Simulation summary

Compound	Space group	Method	Remark	Ratio of bulk modulus to shear modulus	Longitudinal elastic wave velocity (vl) [km s⁻¹]	Transverse elastic wave velocity vt [km s⁻¹]	Debye velocity [km s⁻¹]	Debye characteristic temperature [K]	κph,min [W/m·K]
MnPt9Al2	P4/mmm	r2SCAN	metallic, and in good metals electrons carry most of the heat	2.65	4.54	2.28	2.55	310	0.84